Calculated properties

Task: estimate the PBE result for ErNdNiP2 (P63mc, no. 186).
Answer: length of lattice vector a 3.986 angstrom and cell length c 14.39 angstrom

Task: estimate the PBE result for a nanosheet of F4Pb.
Answer: length of lattice vector a 4.370 angstrom, nearest-neighbor distance averaged over all atoms 2.059 angstrom and distance between the outermost atomic planes 3.949 angstrom